DFT results

Formula; Symmetry; Theory; Density [g/cm³]; Energy above competing phases [meV/atom]
Ba2DyBiO6; R-3, no. 148; HSE06 hybrid DFT; 7.84; -80